{"compound": "GaRu2V", "space_group": "Pm-3m", "method": "vdW-DF-cx", "remark": "doubtful: it includes the strain energy of another functional's geometry", "energy per atom referenced to the Fm-3m atomic arrangement [meV/atom]": 35.25}
{"compound": "AgGaIrZn", "space_group": "F-43m", "method": "PET-OMat-S (machine-learned potential)", "min. optical phonon freq. at Γ (imag. as negative) [cm⁻¹]": 95.03}
{"compound": "PbMg3SeTe3", "space_group": "Pmm2", "method": "DFT-PBEsol", "total (electronic + ionic) dielectric constant": 9.5}
{"compound": "Ag2GeS2Te", "space_group": "Cmc2_1", "method": "DFT-HSE06", "calculated E_gap [eV]": 1.46}
{"compound": "CoRu7", "space_group": "Fm-3m", "system": "-0.8% biaxial strain in the (001) plane", "method": "WC", "electronic density of states near the Fermi level (within about 0.2 eV) [states/eV per atom]": 1.057}
{"compound": "C8H18P2O4", "space_group": "C2/m", "method": "r²SCAN+rVV10", "remark": "doubtful: the cell isn't fully relaxed", "me* [m_0]": 2.56}
{"compound": "Mn4FeRu3Ni4Ga4", "space_group": "P-43m", "method": "DFT-r2SCAN", "cell volume per atom [Å³ per atom]": 12.5}
{"compound": "Cd4S3Se2Sn", "space_group": "C2/m", "method": "DFT-PBEsol", "formation energy [eV/atom]": -0.51}
{"compound": "O2V(R)", "system": "+1.12% shear strain between [110] and [001]", "method": "MS-B86bl", "net magnetization [μB per atom]": 0.33}
{"compound": "Al3NiPtRh", "space_group": "P4mm", "method": "DFT (LDA)", "electronic density of states near the Fermi level (within about 0.2 eV) [states/eV per atom]": 0.368}
{"compound": "AsBrSe", "space_group": "P3m1", "method": "HSEsol", "photon energy at which the absorption coefficient reaches 10 μm⁻¹ [eV]": 1.896, "reflectivity R(λ = 589 nm) [%]": 38.21, "optical constant n at 589 nm": 4.137, "Im(ñ) at 589 nm": 0.627, "optical constant n at 193 nm": 0.716, "Im(ñ) at 193 nm": 2.180}
{"compound": "Ba3Nb2O9Sn", "space_group": "P-3m1", "system": "-1% biaxial strain in the (10-10) plane", "method": "SevenNet-0 (machine-learned potential)", "cell volume per atom [Å³ per atom]": 14.5}
{"compound": "HfScTi5Zr", "space_group": "Amm2", "method": "MACE-MPA-0 (machine-learned potential)", "formation energy [eV/atom]": 0.04}
{"compound": "AlCu6Ni", "space_group": "P4/mmm", "method": "EAM (force field)", "remark": "without LO-TO splitting", "ω_max(Γ) [cm⁻¹]": 297}
{"compound": "NaSrHfNbO6", "space_group": "P4/nmm", "method": "DFT-HSE06", "formation energy [eV/atom]": -3.06}
{"compound": "CsF6Os", "space_group": "R-3m", "method": "DFT-PBEsol", "cell volume per atom [Å³ per atom]": 18.5}